RuRh2Zn [Cmmm] was studied in MACE-MPA-0 (machine-learned potential), where its ΔHf equals -0.06 eV per atom. Within PBEsol, KNa5H4F2 [Cm] is found to have a ΔHf of -1.02 eV per atom. Within r2SCAN, ordered IrGa0.5Al0.5 [P4/mmm] is found to have a ΔHf of -0.73 eV per atom. C1 Ge3 [P-6m2] was studied in WC (remark: doubtful: it includes the strain energy of another functional's geometry), where its ΔHf equals 0.59 eV per atom. SrPdSb [P-6m2] was studied in LAK, where its ΔHf equals -0.94 eV per atom. Within PBEsol+D3(BJ), Ga2 S1 Se1 Te2 Zn1 [P1] is found to have a ΔHf of -0.45 eV per atom. Within r²SCAN+rVV10, B2 O3 S3 Sr1 Zr1 [P1] is found to have a ΔHf of -2.24 eV per atom. Within PET-OMAD-S (machine-learned potential), ordered Cd0.6Hg0.4Te [I-4m2] is found to have a ΔHf of -0.28 eV per atom. C2 Sc2 V1 [C2/c] was studied in optB86b-vdW (remark: doubtful: it includes the strain energy of another functional's geometry), where its ΔHf equals -0.62 eV per atom. Ga3 La2 Y1 [P4/mmm] was studied in r²SCAN+SOC, where its ΔHf equals -0.65 eV per atom. Ti2ZnGa [P4/mmm] was studied in HSE06, where its ΔHf equals -0.36 eV per atom. Within RPA@r²SCAN, K1 Li2 P1 [R3m] is found to have a ΔHf of -0.65 eV per atom. Co1 Ga5 La1 [P4/mmm] was studied in HSE06, where its ΔHf equals -0.37 eV per atom. La2InCuSi2 [P-6m2] was studied in MACE-MPA-0 (machine-learned potential), where its ΔHf equals -0.54 eV per atom. Al1 Pd2 Rh1 [P4/mmm] was studied in HSE06, where its ΔHf equals -0.62 eV per atom. Within r2SCAN, Ba3 O8 S1 Sc2 Zr1 [C2/m] is found to have a ΔHf of -3.08 eV per atom.